According to HSE12s, defect chalcopyrite HgAl2S4 has a theoretical largest gap near E_F of 3.207 eV and a theoretical gap between the highest occupied and lowest unoccupied levels of 3.207 eV.
According to PBEsol+DMFT, a (100)-oriented film of Zr2Co2Sn (about 11 Å thick, orientation given in the ordered crystal's axes, with iridium in place of the outermost cobalt) has a maximum dynamically screened moment of a d shell in the paramagnetic state of 0.142 Bohr magnetons, a largest instantaneous d-shell magnetic moment of 1.424 Bohr magnetons and a m*/m_band of 1.142.
According to GGA-PBEsol, La3FeC3(001) surface (space group Cmcm) (t_film = 10.9 Å) has a γ_surf of 1.0 J/m².
At the r²SCAN+D3(BJ) level, a neutral vacancy on the Na sublattice (V_Na) (5-fold site) in Na2In2SiS6 (space group Cc) (44 atoms per supercell) shows a net magnetic moment of the simulation cell (spin only) of 1 Bohr magnetons and a highest spin moment of any atom of 0.360 Bohr magnetons.
At the AM05 level, Ni-site Zn (Zn_Ni) in Ti3Ni4Ge2Si2 (space group C2/m) (1 out of 12) (remark: doubtful: it includes the strain energy of another functional's geometry) shows a substitutional energy of 1.5 eV.
According to r²SCAN-L, HfNbSn(100) surface (space group I4/mmm) (t_film = 8.0 Å) has an electron work function of 4.3 eV.
According to TASK, KCaAs(100) surface (space group P4/nmm) (t_film = 5.1 Å) has an ionisation energy of 2.0 eV.
At the GGA-PBEsol level, Sb-site Si (Si_Sb) in Mn2Ni9Sb (space group P4/mmm) (1 out of 4) shows a substitutional energy of -1.3 eV.
At the PBEsol+D3(BJ) level, BaSrCdAs2(100) surface (space group Cmc2_1) (t_film = 9.0 Å) shows an electron affinity (EA) of 2.6 eV.
According to r²SCAN, Zr substituting for Ta in rock-salt TaC (space group Fm-3m) (1 in 27) has a density of states within about 0.4 eV of the Fermi energy of 0.298 states/eV per atom.
According to GGA-PBEsol, YbNiC2(010) surface (space group Amm2) (t_film = 4.5 Å) has a γ_surf of 2.2 J/m².
At the r²SCAN level, SrMg2Ag4 (space group I4/mmm) shows a density of states within about 0.4 eV of the Fermi energy of 0.349 states/eV per atom.
At the HISS level, Sn-site Mn (Mn_Sn) in D019 Ti3Sn (x_Mn = 25%) shows a spin polarisation in the vicinity of the Fermi level of 1.94 %, a net magnetic moment of the simulation cell (spin only) of 1.782 Bohr magnetons and a highest spin moment of any atom of 4.500 Bohr magnetons.
According to GGA-PBEsol, a neutral N vacancy (next to 3 In, 1 Sc and 2 Y) in Y2Sc3In3N8 (space group Cmm2) (32-atom cell, from the pure elements) has a defect formation enthalpy ΔH_f of 2.0 eV.
According to HISS, Ni6Ga8Al (space group R-3) has a theoretical electronic band gap of 0.0 eV.
At the GGA-PBEsol level, Te-site Br (Br_Te) in Ag3SiTe4 (space group I-42m) (1 out of 16) shows a substitutional energy of -0.6 eV.
At the r²SCAN level, As-site Si (Si_As) (site 2 of 4) in Ga8N3As4Sb (space group P3m1) (x_Si = 25%) shows a lattice parameter a of 3.700 Å, a unit-cell parameter c of 25.14 Å, an average bond length at the dopant site (4 nearest neighbors) of 2.352 Å and a relative change in volume per atom of -1.550 %.
At the BEEF-vdW level, Fe2CoNi2(10-11) surface (space group R-3m) (t_film = 8.6 Å) shows a net spin moment of 1.7 μB/atom.
At the WC level, the (11-20) surface of Ba2Au3 (space group R-3m) (11.9 Å film) (remark: doubtful: it includes the strain energy of another functional's geometry) shows a γ_surf of 0.7 J/m².
According to r²SCAN, InAl2B2As5(010) surface (space group Cm) (t_film = 3.8 Å) has an electron affinity (EA) of 4.0 eV.
According to SevenNet-l3i5 (machine-learned potential), Au4Ag(110) surface (space group C2/m) (t_film = 10.3 Å) (remark: doubtful) has a γ_surf of 0.9 J/m².
According to GGA-PBEsol, Ba3NiS4 (space group R-3c) has a net spin moment of 0.2 μB/atom.
According to rVV10, S-site As (As_S) in SiSSe (space group C2/m) (x_As = 10%) (remark: doubtful) has a theoretical largest gap near E_F of 0.957 eV.
According to BLYP, perovskite Ti3AlC has a density of states within about 0.4 eV of the Fermi energy of 0.716 states/eV per atom.